{"formula": "amorphous indium gallium zinc oxide with an atomic ratio of In:Ga:Zn = 1:2:1", "case": "O atom (bonded to 2 In, 1 Ga and 1 Zn; to 1 In, 1 Ga and 1 Zn without the defect; 2.32 Å from the defect) at an O vacancy holding two H (charge 0; as two H on metals; the missing O was bonded to 1 In, 2 Ga and 1 Zn; nearest metals Zn at 1.9 Å, Ga at 2.0 Å, In at 2.2 Å, Ga at 3.0 Å and Ga at 3.2 Å)", "xc": "r2SCAN", "remark": "such values missed their lab check; a learned potential made the glass; includes a lasting rearrangement of the glass", "quadrupole coupling C_Q of ¹⁷O [MHz]": -2.41, "field-gradient asymmetry η": 0.17}
{"formula": "monoclinic (P21/c) ZrO2 with La on 3.12% of the cation sites, Gd on 3.12% of the cation sites and compensating vacancies on 1.56% of the O sites", "case": "stress-free, one quasi-random Zr30LaGdO63 cell", "xc": "r2SCAN+rVV10", "mean Born effective charge of La [e]": 4.36, "mean Born effective charge of Zr [e]": 5.28, "mean Born effective charge of Gd [e]": 4.01, "mean Born effective charge of O [e]": -2.65}
{"formula": "gas-phase reaction Si(OCH3)3(CH2CH2CH3) + HOSiH2OSiH2OH → Si(OCH3)2(CH2CH2CH3)(OSiH2OSiH2OH) + CH3OH", "case": "path: proton relay through the neighboring OH; second reactant: a molecular model of a pair of neighbouring silanols; surface modeled: silica", "xc": "ωB97M-V//ωB97X-D3(BJ)", "Eckart tunneling factor at the highest transition state (100 °C)": 2.1, "Eckart tunneling factor at the highest transition state (200 °C)": 1.5, "Eckart tunneling factor at the highest transition state (300 °C)": 1.3, "Eckart tunneling factor at the highest transition state (400 °C)": 1.2}
{"formula": "GaAs", "case": "Ru_Ga defect, net spin 0 μB at charge +1 and 1 μB at charge 0", "xc": "r2SCAN", "remark": "such energies were too low in their lab check", "vertical emission energy if radiative (electron capture at charge +1) [eV]": 0.32, "vertical photoionization energy (electron release from charge 0) [eV]": 0.60, "vertical emission energy if radiative (hole capture at charge 0) [eV]": 0.36, "vertical photoionization energy (hole release from charge +1) [eV]": 0.64}
{"formula": "clean TiN(100) surface", "case": "reaction [C2H2N3]* + MoO2Cl2 → Cl* + [C2H2N3]MoO2Cl* at a full inhibitor layer of 1,2,4-triazole (bound by triazole → C2H2N3* + ½ H2; 5.6 per nm²), 1.78 nm² cell, gas at 10 Pa", "xc": "transition-state theory on optB88-vdW//r2SCAN+rVV10", "remark": "not checked against measurements; from a constrained structure, not a true saddle; with estimated vibrations", "log10 of the rate constant of the reaction from the adsorbed state in s⁻¹ (400 °C)": -22.2}
{"formula": "MoCl₅ adsorbed on Mo(110) with an Zn precoverage of 14.3 nm⁻²", "case": "1.12 nm² cell", "xc": "rev-vdW-DF2", "remark": "this method missed its lab check on clean surfaces", "adsorption energy (negative if bound) [eV]": -2.75}
{"formula": "α-cristobalite SiO₂(101) with single silanols (one OH per surface Si) at 4.9 per nm²", "case": "reaction O-AlMe(OiPr)* + H → O-AlMe(OCMe2)* + H2 (hydrogen abstraction by a radical; following O-H* + AlMe2(OiPr) → O-AlMe(OiPr)* + CH4; the grafted Al is bonded to one O and one OH of the surface), 1.63 nm² cell", "xc": "rev-vdW-DF2//r2SCAN+rVV10", "remark": "not checked against measurements", "adsorption energy before reaction (negative if bound) [eV]": -0.11, "reaction energy (from the separated reactants to the separated products) [eV]": -0.59, "reaction energy (from the separated reactants to the adsorbed products, before desorption) [eV]": -0.66, "desorption energy of the gaseous product [eV]": 0.07}
{"formula": "amorphous TiO2 with 4.1 OH per nm²", "case": "reaction C6H11O* + H2O → C6H12O + OH* at a full inhibitor layer of 3-hexyne (bound by hexyne + H* → C6H11*; 2.7 per nm²), 1.46 nm² cell", "xc": "r2SCAN+rVV10", "remark": "one patch of a glass that a learned potential made", "length of the new O-Ti bond in the product [Å]": 1.81}
{"formula": "free pair of neutral cesium and bismuth atoms", "case": "lowest electronic state found, relative to the separate atoms", "xc": "scalar-relativistic CCSD(T)", "remark": "not checked against measurements; lacks spin-orbit coupling, which matters here", "interaction energy (1.2 Å apart) [eV]": 182.2, "interaction energy (1.3 Å apart) [eV]": 125.6, "interaction energy (1.4 Å apart) [eV]": 87.97, "interaction energy (1.5 Å apart) [eV]": 62.17, "interaction energy (1.6 Å apart) [eV]": 44.10, "interaction energy (1.8 Å apart) [eV]": 22.14}
{"formula": "(2×1)-reconstructed Si(100) carrying one F on every dimer atom", "case": "etch step (*Si)SiF3 + *Ge-F → *Si + *Ge + SiF4(g) (SiF4 leaving, with a neighbour's F; once the site has reacted with 2 F2; Ge in place of one of the site's Si neighbours), 1.18 nm² cell", "xc": "RPBE//r2SCAN+rVV10", "remark": "r2SCAN+rVV10 missed its lab check on desorption", "reaction energy (to the separated products) [eV]": -1.22, "desorption energy of the gaseous product [eV]": -0.26}
{"formula": "rutile SnO2", "sg": "P42/mnm", "case": "vacancy on O's site, neutral, 1e20 defects/cm³, averaged over directions", "xc": "r2SCAN + T-matrix and Boltzmann transport", "remark": "this method missed its lab check; a lower structure may have been missed; this charge state may not be the stable one", "lattice thermal conductivity at 200 K [W/(m K)]": 39.4, "lattice thermal conductivity at 400 K [W/(m K)]": 22.2, "lattice thermal conductivity at 600 K [W/(m K)]": 15.6}
{"formula": "β-Si₃N₄(0001) surface with 6.0 NH₂ and 6.0 NH groups per nm²", "case": "F atom (in F5Mo; bonded to Mo; 4.0 Å above the adsorbate-free surface's top heavy atom) of reacted MoF6 (split into F5H2MoN (with NH2 from the slab, with no bond to the surface) and F (on Si)), coverage 0.67 per nm²", "xc": "r2SCAN on r2SCAN+rVV10 geometries", "remark": "other products may be lower", "Bader charge of F (ground state) [e]": -0.58}
{"formula": "wurtzite-type AlN with yttrium substituted on 41.7% of the cation sites", "case": "stress-free, one quasi-random Al28Y20N48 cell, uniform polarization reversal through the layered hexagonal structure", "xc": "r2SCAN", "remark": "not checked against measurements", "switching barrier [meV per formula unit]": 163.7, "energy of the reversed state relative to the start, with the dopants left in place [meV per formula unit]": -8.3}
{"formula": "a-MoO₃ surface (4.1 OH nm⁻²) representing the native oxide of molybdenum", "case": "reaction OH* + EtOH → OEt* + H2O (EtOH = ethanol), 1.46 nm² cell, gas at 10 Pa", "xc": "transition-state theory on rev-vdW-DF2//r2SCAN+rVV10", "remark": "this method missed its lab check on sticking probabilities; one patch of a glass that a learned potential made", "Arrhenius activation energy of the reaction from the adsorbed state (250 °C) [eV]": 0.87, "log10 of the rate constant of the reaction from the adsorbed state in s⁻¹ (250 °C)": 4.2, "log10 of the reaction probability per collision (250 °C)": -3.3}
{"formula": "ScAl₃", "sg": "Pm3̄m, no. 221", "case": "bound He–vacancy pair, with the vacancy on the Al site,, He next to 8 Al and 4 Sc, including the vacancy's formation, He taken from He gas, removed Al referred to the pure element", "xc": "RPBE on rescaled r2SCAN geometries", "remark": "not checked against measurements", "solution energy (without zero-point energy) [eV]": 2.70, "solution energy (with zero-point energy from r2SCAN) [eV]": 2.76}
{"formula": "InGaZnO₄ in a low-density amorphous state at 5.53 g/cm³", "case": "O atom (bonded to 2 Ga and 1 Zn; 2.91 Å from the defect) (the lower in coupling of 2 such) at an O vacancy holding one H (charge -1; as H on metal; the missing O was bonded to 1 Ga and 2 Zn; nearest metals Ga at 1.6 Å, Zn at 2.4 Å, Zn at 2.8 Å, Zn at 3.3 Å and Ga at 3.3 Å)", "xc": "r2SCAN", "remark": "such values missed their lab check; a learned potential made the glass; metals trap two of the electrons, and in HSE06 such forms are almost never as stable as charge +1", "quadrupole coupling C_Q of ¹⁷O [MHz]": 5.08, "field-gradient asymmetry η": 0.70}